First-principles data

Within HSE06, on the structure from r²SCAN, of the electrons alone, at long wavelengths, Rb₂WO₄ (rubidium tungstate) (C2/m) is found to have a n (HSE06) of 1.577 and a Δn (HSE06) of 0.013.

KZn₄SnAs₂ (P6̄m2) was studied in r²SCAN, where its net magnetic moment μ equals 0.00 μ_B/atom.

Within r²SCAN+rVV10, Tl₂Te₂Br (I4/mmm) is found to have a cell volume per atom of 33.9 Å³/atom.

Ca₂Sn₃O₈ (C2/m) was studied in r²SCAN, where its cell volume per atom equals 13.8 Å³/atom.

YNbO₄ (yttrium niobate) (I4₁/amd) was studied in HSE06 (remark: without LO-TO splitting), where its highest phonon wavenumber at q = 0 (without LO–TO splitting) equals 924 cm-1. In the lab, YNbO4 (M fergusonite (monoclinic), C2/c) shows a highest zone-centre phonon of 832 cm⁻¹ (Raman-active modes only, Raman spectroscopy).

SiNCl (Pmmn) was studied in r²SCAN+D4, where its static dielectric constant ε0 equals 9.9.

Within HSE06, TlAsO₃ (Pma2) is found to have a cell volume per atom of 19.1 Å³/atom.

Li₂AlCl₅ (P2₁) was studied in r²SCAN, where its ε∞ equals 2.55.

PtGaAl (P4/nmm) was studied in r²SCAN, for the best-conducting or the mean polarisation, where its energy of the lowest-lying plasmon mode for the most conducting or the mean polarization equals 16.74 eV.

Within r²SCAN, SrPb(CO₃)₂ (R3m) is found to have a cell volume per atom of 13.0 Å³/atom.

CaSb₂S₃I₂ (C2/m) was studied in r²SCAN+rVV10, where its electron density-of-states effective mass equals 1.14 m_e, its m*e along the lightest axis equals 0.16 m_e, its effective electron mass mn* in the direction of largest mass equals 23.08 m_e, its interband spacing to the next-higher band at the electron band edge equals 0.55 eV, its m*_DOS,h equals 5.36 m_e and its minimum eigenvalue of the hole effective-mass tensor equals 1.23 m_e.

Li₃RaHg₂ (P6/mmm) was studied in r²SCAN, where its net magnetic moment μ equals 0.00 μ_B/atom.